Computed values

When the Co₃PdNi₂ (11-20) surface (P-6m2) (6.3 Å thick film) is calculated with PET-OMat-S (machine-learned potential), the specific surface energy is 2.1 J/m^2.
We ran PET-OMat-S (machine-learned potential) on the LaYFe₂CGe₂ (010) surface (Cm) (8.0 Å thick film) and found that its specific surface energy is 1.6 J/m^2.
We ran LDA on the CdZn₃Se₂Te₂ (11-20) surface (P3m1) (10.5 Å thick film) (remark: doubtful: it includes the strain energy of another functional's geometry) and found that its specific surface energy is 0.3 J/m^2.
We ran PBEsol+SOC on the (100) surface of UNCl (P4/nmm) (3.8 Å film) and found that its specific surface energy is 0.7 J/m^2.